| crystal | symmetry | case | method | remark | electron work function [eV] |
|---|---|---|---|---|---|
| Ti$_{3}$InAl$_{2}$ | P4/mmm | (110)-oriented surface, 4.0-Å-thick slab | HSE06 hybrid DFT | - | 4.0 |
| Au5Zn2 | C2/c | (001) surface, 11.0 Å film | DFT (PBEsol) | - | 4.8 |
| Ti$_{3}$Se$_{2}$ | I4/mmm | 2D form, 2 ML | rVV10 | - | 4.4 |
| Au$_{2}$CuIn | I4/mmm | (100)-oriented surface, 6.3-Å-thick slab | BEEF-vdW | - | 4.7 |
| Mg$_{4}$IrRhGe$_{2}$ | P$\bar{6}$m2 | (11$\bar{2}$0)-oriented surface, 6.4-Å-thick slab | HSE06 hybrid DFT | - | 4.1 |
| GdB$_{2}$ (gadolinium diboride) | - | (11$\bar{2}$0)-cut slab, roughly 8 Å in thickness, outermost Gd sites occupied by Hf | HISS | - | 4.2 |
| PdCo$_{2}$Ta$_{4}$Se$_{12}$ | C2/m | 2D form, 1-layer | rVV10 | doubtful | 5.3 |
| NiYb | - | (010)-cut slab, roughly 10 Å in thickness, outermost Ni sites occupied by Pt | r2SCAN meta-GGA | doubtful | 3.5 |
| TiAu | - | (100)-cut slab, roughly 14 Å in thickness, outermost Au sites occupied by Pt | HSE06 hybrid DFT | doubtful | 4.2 |
| La$_{3}$As$_{2}$S | Immm | (010)-oriented surface, 9.0-Å-thick slab | r2SCAN+SOC | - | 2.8 |
| Ni$_{2}$Cu$_{4}$Al | R3m | (11$\bar{2}$0)-oriented surface, 5.1-Å-thick slab | r2SCAN meta-GGA | - | 4.4 |
| Pt$_{3}$Pd | P6$_{3}$/mmc | (0001)-oriented surface, 9.3-Å-thick slab | r2SCAN+SOC | - | 5.6 |
| TiAuZn2 | F-43m | (110) surface, 6.6 Å film | r2SCAN+SOC | - | 4.5 |
| Sc$_{5}$GeTe$_{5}$ | C2/m | (100)-oriented surface, 6.0-Å-thick slab | HSE06 hybrid DFT | - | 4.1 |
| La$_{2}$Fe$_{2}$P$_{2}$N | C2/m | (110)-oriented surface, 6.9-Å-thick slab | r2SCAN+rVV10 | - | 2.2 |
| LaPd$_{5}$Al$_{2}$ | I4/mmm | (100)-oriented surface, 4.2-Å-thick slab | r2SCAN meta-GGA | - | 3.8 |
| Sr$_{2}$NiCu | P6$_{3}$/mmc | (10$\bar{1}$0)-oriented surface, 7.2-Å-thick slab | HSEsol | - | 2.9 |
| LaPtGe$_{2}$ | Cmcm | (001)-oriented surface, 4.4-Å-thick slab | HSE06 hybrid DFT | - | 4.0 |
| SrZn$_{2}$ | - | (10$\bar{1}$1)-cut slab, roughly 14 Å in thickness, outermost Sr sites occupied by Eu | r2SCAN meta-GGA | - | 2.8 |
| IrPt$_{2}$ | - | (10$\bar{1}$0)-cut slab, approximately 12 Å thick, {211} in cubic notation | HSE06 hybrid DFT | - | 5.5 |
| FrCuAs | C2/m | (010)-oriented surface, 8.3-Å-thick slab | r2SCAN+D3(BJ)-ATM+SOC | - | 3.8 |
| Ti$_{2}$Al | P6$_{3}$/mmc | (10$\bar{1}$0)-oriented surface, 15.6-Å-thick slab | DFT (PBEsol) | - | 4.0 |
| RuIr$_{4}$Co$_{3}$ | P4/mmm | (110)-oriented surface, 9.3-Å-thick slab | r2SCAN+rVV10 | doubtful | 5.1 |
| VMo$_{2}$CrN$_{4}$ | P3m1 | (11$\bar{2}$0)-oriented surface, 6.9-Å-thick slab | r2SCAN meta-GGA | - | 4.1 |
| Y$_{6}$GeTe$_{3}$Se$_{2}$ | C2/m | (010)-oriented surface, 6.2-Å-thick slab | HSE06 hybrid DFT | - | 2.7 |
| Ta$_{3}$Al$_{2}$C | P4$_{1}$32 | (001)-oriented surface, 5.3-Å-thick slab | r2SCAN+SOC | - | 3.9 |
| Ba$_{2}$YS$_{3}$ | - | (10$\bar{1}$0)-cut slab, ≈14-Å-thick layer with the outermost Ba substituted by Sr, indices in the ordered crystal's lattice basis | BLYP | - | 2.0 |
| Ta2IrAl3 | P63/mmc | (10-10) surface, 8.9 Å film | HSE06 hybrid DFT | - | 4.0 |
| Co2Pd2Ni | I4mm | (110) surface, 7.4 Å film | r2SCAN meta-GGA | - | 4.7 |
| Rh2NiZn3 | P-3m1 | (10-10) surface, 3.6 Å film | HSE12s | - | 4.5 |
| Ca$_{2}$LaY | P4mm | (110)-oriented surface, 10.5-Å-thick slab | MS-PBEl | - | 2.7 |
| YCuZn | P-62m | (10-10) surface, 12.2 Å film | DFT (PBEsol) | - | 3.3 |